Computed values

In experiments on NaBi (P4/mmm), a = 3.467, c = 4.82 Å (tetragonal) and the density is 6.65 g/cm³ (X-ray). When NaBi (space group P4/mmm) is calculated with PBEsol, the lattice constant a is 3.364 Å, the lattice constant c is 4.899 Å, the density is 6.950 g/cm³ and the mean distance to the nearest neighbour is 3.364 Å.
We ran r²SCAN on O3-NaCoO2 (space group R-3m) (+0.5% biaxial strain in the (0001) plane) and found that its electron effective mass is 1.19 m_e.